crystal	symmetry	method	result	lab value
lithium monophosphide	No. 14	r²SCAN	mass density 2.01 g cm⁻³; energy relative to competing phases -8 meV per atom; cohesive energy 3.09 eV/atom	density 2.022 g/cm³ (LiAs type, single crystal, X-ray density, X-ray diffraction)
Ba7Pd5	No. 12	anisotropic Eliashberg theory in PBEsol	superconducting critical temperature Tc (anisotropic Migdal–Eliashberg) 0.0 K	-